Calculated properties

RPBE run on a 2-atom Pd cluster on bare tetragonal W2N(001), of the β-Mo2N type, lowest form found, unreacted with the surface (remark: the same calculation in r2SCAN+rVV10 missed its lab check; rests on an intact structure that is metastable against reacting with the surface; the flat form may be barely stable, or a saddle; the surface is metastable, as it has a lower form) finished: binding energy per atom against isolated adatoms (positive if bound) = -0.64 eV, energy to detach one atom as an isolated adatom = -1.27 eV, binding energy per atom against free atoms (positive if bound) = 3.07 eV
r²SCAN+rVV10 run on palladium cluster containing 6 atoms, supported on cobalt(0001), lowest-energy structure found, unreacted with the surface (remark: this method missed its lab check; a larger cell may hold a lower, longer shape) finished: binding energy per atom against isolated adatoms (positive if bound) = 0.47 eV, energy to detach one atom as an isolated adatom = 1.06 eV, binding energy per atom against free atoms (positive if bound) = 4.36 eV, energy to split into adsorbed clusters of 4 and 2 atoms = 1.37 eV, energy to split into adsorbed clusters of 3 and 3 atoms = 1.20 eV
DFT-PBEsol run on 5-atom W cluster on α-SiO2(101) (cristobalite) with a surface F density of 4.9 nm⁻², lowest-energy structure found, unreacted with the surface (remark: the same calculation in r2SCAN+rVV10 missed its lab check; rests on an intact structure that is metastable against reacting with the surface) finished: binding energy per atom against isolated adatoms (positive if bound) = 5.23 eV, energy per atom relative to the bulk metal = 3.83 eV, binding energy per atom against free atoms (positive if bound) = 5.31 eV, energy to split into adsorbed clusters of 3 and 2 atoms = 7.67 eV
r²SCAN+rVV10 run on adsorbed iridium cluster of 3 atoms on clean ZrN(100), lowest-energy structure found, unreacted with the surface (remark: this method missed its lab check; the program warned about an electronic state) finished: binding energy per atom against isolated adatoms (positive if bound) = 0.45 eV, energy to detach one atom as an isolated adatom = 0.78 eV, energy per atom relative to the bulk metal = 1.38 eV, binding energy per atom against free atoms (positive if bound) = 6.20 eV
r²SCAN+rVV10 run on 6-atom Mo cluster on TiN(111) capped by 1 ML NH occupying the N sites of the following layer, lowest-energy structure found, unreacted with the surface (remark: this method missed its lab check; rests on an intact structure that is metastable against reacting with the surface; an idealized termination) finished: binding energy per atom against isolated adatoms (positive if bound) = 0.95 eV, energy to detach one atom as an isolated adatom = 1.21 eV, energy per atom relative to the bulk metal = 2.46 eV, binding energy per atom against free atoms (positive if bound) = 3.53 eV, energy to split into adsorbed clusters of 4 and 2 atoms = 1.82 eV, energy to split into adsorbed clusters of 3 and 3 atoms = 2.41 eV
rev-vdW-DF2 run on Re_5 on single-layer WSe2, lowest-energy structure found, unreacted with the surface (remark: the same calculation in r2SCAN+rVV10 missed its lab check; rests on an intact structure that is metastable against reacting with the surface) finished: binding energy per atom against isolated adatoms (positive if bound) = 3.57 eV, energy to detach one atom as an isolated adatom = 5.18 eV, energy to split into adsorbed clusters of 3 and 2 atoms = 5.54 eV
DFT-PBEsol run on adsorbed cobalt cluster of 5 atoms on clean RuO2(110), lowest-energy structure found, unreacted with the surface (remark: the same calculation in r2SCAN+rVV10 missed its lab check; the slab's magnetism may be an artefact) finished: binding energy per atom against isolated adatoms (positive if bound) = 0.73 eV, energy to detach one atom as an isolated adatom = 1.02 eV, energy per atom relative to the bulk metal = 1.06 eV, binding energy per atom against free atoms (positive if bound) = 4.76 eV
RPBE run on Ag_6 cluster on the clean distorted cubic TaN(100) surface, lowest-energy structure found, unreacted with the surface (remark: the same calculation in r2SCAN+rVV10 missed its lab check; a soft, vacancy-free slab, unlike the real crystal) finished: binding energy per atom against isolated adatoms (positive if bound) = 0.28 eV, energy per atom relative to the bulk metal = 0.42 eV, binding energy per atom against free atoms (positive if bound) = 1.60 eV, energy to split into adsorbed clusters of 4 and 2 atoms = 0.69 eV, energy to split into adsorbed clusters of 3 and 3 atoms = 0.74 eV
r²SCAN+rVV10 run on rhodium cluster containing 2 atoms, supported on iridium(111), lowest-energy structure found, unreacted with the surface (remark: this method missed its lab check) finished: binding energy per atom against isolated adatoms (positive if bound) = 0.27 eV, energy to detach one atom as an isolated adatom = 0.54 eV, energy per atom relative to the bulk metal = 1.03 eV, binding energy per atom against free atoms (positive if bound) = 4.76 eV
HSE06+D3(BJ)//r²SCAN+rVV10 run on adsorbed rhodium cluster of 2 atoms on clean MgO(100), lowest-energy structure found, unreacted with the surface (remark: the same calculation in r2SCAN+rVV10 missed its lab check) finished: binding energy per atom against isolated adatoms (positive if bound) = 0.64 eV, energy to detach one atom as an isolated adatom = 1.28 eV, binding energy per atom against free atoms (positive if bound) = 2.11 eV
RPBE run on tin cluster containing 2 atoms, supported on ruthenium(0001), lowest-energy structure found, unreacted with the surface (remark: the same calculation in r2SCAN+rVV10 missed its lab check) finished: binding energy per atom against isolated adatoms (positive if bound) = 0.07 eV, energy to detach one atom as an isolated adatom = 0.13 eV, binding energy per atom against free atoms (positive if bound) = 3.94 eV
r²SCAN+rVV10 run on Cu_n (n = 3) on O-precovered W(110) (½ ML O in threefold hollows, 2×1 periodicity), lowest-energy structure found, unreacted with the surface (remark: this method missed its lab check) finished: binding energy per atom against isolated adatoms (positive if bound) = 0.26 eV, energy to detach one atom as an isolated adatom = 0.41 eV, energy per atom relative to the bulk metal = 0.69 eV, binding energy per atom against free atoms (positive if bound) = 3.44 eV
rev-vdW-DF2 run on 6-atom indium cluster supported on hydroxylated α-Al2O3(0001) bearing 15.3 bridging OH per square nanometre, lowest-energy structure found, unreacted with the surface (remark: the same calculation in r2SCAN+rVV10 missed its lab check) finished: binding energy per atom against isolated adatoms (positive if bound) = 0.85 eV, energy to detach one atom as an isolated adatom = 1.38 eV, binding energy per atom against free atoms (positive if bound) = 1.73 eV, energy to split into adsorbed clusters of 4 and 2 atoms = 1.58 eV, energy to split into adsorbed clusters of 3 and 3 atoms = 2.14 eV
DFT-PBEsol run on adsorbed Cu6 cluster on otherwise adsorbate-free wurtzite ZnO(10-10), lowest-energy structure found, unreacted with the surface (remark: the same calculation in r2SCAN+rVV10 missed its lab check) finished: binding energy per atom against isolated adatoms (positive if bound) = 1.07 eV, energy to detach one atom as an isolated adatom = 1.47 eV, energy per atom relative to the bulk metal = 1.08 eV, binding energy per atom against free atoms (positive if bound) = 2.99 eV, energy to split into adsorbed clusters of 4 and 2 atoms = 1.45 eV, energy to split into adsorbed clusters of 3 and 3 atoms = 1.55 eV
DFT-PBEsol run on adsorbed silver cluster of 5 atoms on clean GaN(10-10), lowest-energy structure found, unreacted with the surface (remark: the same calculation in r2SCAN+rVV10 missed its lab check) finished: binding energy per atom against isolated adatoms (positive if bound) = 0.79 eV, energy to detach one atom as an isolated adatom = 1.08 eV, energy per atom relative to the bulk metal = 0.75 eV, binding energy per atom against free atoms (positive if bound) = 2.34 eV, energy to split into adsorbed clusters of 3 and 2 atoms = 0.86 eV
r²SCAN+rVV10 run on a 5-atom Cu cluster on bare Si(100), with buckled dimers (p(2×2)), lowest form found, unreacted with the surface (remark: this method missed its lab check; rests on an intact structure that is metastable against reacting with the surface) finished: binding energy per atom against isolated adatoms (positive if bound) = 0.25 eV, energy per atom relative to the bulk metal = 0.45 eV, binding energy per atom against free atoms (positive if bound) = 3.68 eV, energy to split into adsorbed clusters of 3 and 2 atoms = 0.42 eV
r²SCAN+rVV10 run on a 5-atom Cu cluster on monolayer 1T-PtSe2, lowest form found, unreacted with the surface (remark: this method missed its lab check; the flat form isn't level) finished: binding energy per atom against isolated adatoms (positive if bound) = 0.53 eV, energy to detach one atom as an isolated adatom = 0.96 eV, energy per atom relative to the bulk metal = 1.47 eV, binding energy per atom against free atoms (positive if bound) = 2.66 eV
RPBE run on rhodium cluster containing 3 atoms, supported on tantalum(110), lowest-energy structure found, unreacted with the surface (remark: the same calculation in r2SCAN+rVV10 missed its lab check) finished: binding energy per atom against isolated adatoms (positive if bound) = -0.09 eV, energy to detach one atom as an isolated adatom = -0.07 eV, energy per atom relative to the bulk metal = -1.08 eV, binding energy per atom against free atoms (positive if bound) = 6.06 eV
r²SCAN+rVV10 run on a 2-atom Al cluster on bare β-Si3N4(0001), lowest form found, unreacted with the surface (remark: this method missed its lab check; the program warned about an electronic state; the surface is metastable, as it has a lower form) finished: binding energy per atom against isolated adatoms (positive if bound) = -0.79 eV, energy to detach one atom as an isolated adatom = -1.58 eV
rev-vdW-DF2 run on Ni_4 on single-layer MoS2, lowest-energy structure found, unreacted with the surface (remark: the same calculation in r2SCAN+rVV10 missed its lab check) finished: binding energy per atom against isolated adatoms (positive if bound) = 0.10 eV, energy to detach one atom as an isolated adatom = 0.13 eV, energy per atom relative to the bulk metal = 1.36 eV, energy to split into adsorbed clusters of 2 and 2 atoms = 0.25 eV
RPBE run on 6-atom Au cluster on clean beta-phase Mo2N(001), lowest-energy structure found, unreacted with the surface (remark: the same calculation in r2SCAN+rVV10 missed its lab check; a cluster changed between flat and heaped in this method; the flat form isn't level) finished: binding energy per atom against isolated adatoms (positive if bound) = -0.16 eV, energy to detach one atom as an isolated adatom = -0.69 eV, energy per atom relative to the bulk metal = -0.29 eV, binding energy per atom against free atoms (positive if bound) = 2.75 eV, energy to split into adsorbed clusters of 4 and 2 atoms = 0.83 eV, energy to split into adsorbed clusters of 3 and 3 atoms = 0.40 eV
DFT-PBEsol run on tungsten cluster containing 5 atoms, supported on copper(111), lowest-energy structure found, unreacted with the surface (remark: the same calculation in r2SCAN+rVV10 missed its lab check) finished: binding energy per atom against isolated adatoms (positive if bound) = 2.99 eV, energy per atom relative to the bulk metal = 2.58 eV, binding energy per atom against free atoms (positive if bound) = 6.57 eV, energy to split into adsorbed clusters of 3 and 2 atoms = 3.09 eV
DFT-PBEsol run on In_4 cluster on the clean m-HfO2(-111) surface, lowest-energy structure found, unreacted with the surface (remark: the same calculation in r2SCAN+rVV10 missed its lab check) finished: binding energy per atom against isolated adatoms (positive if bound) = 0.53 eV, energy to detach one atom as an isolated adatom = 0.74 eV, binding energy per atom against free atoms (positive if bound) = 1.94 eV, energy to split into adsorbed clusters of 2 and 2 atoms = 0.84 eV
DFT-PBEsol run on adsorbed tantalum cluster of 2 atoms on clean TiC(100), lowest-energy structure found, unreacted with the surface (remark: the same calculation in r2SCAN+rVV10 missed its lab check) finished: binding energy per atom against isolated adatoms (positive if bound) = 0.35 eV, energy to detach one atom as an isolated adatom = 0.69 eV, energy per atom relative to the bulk metal = 2.23 eV, binding energy per atom against free atoms (positive if bound) = 6.70 eV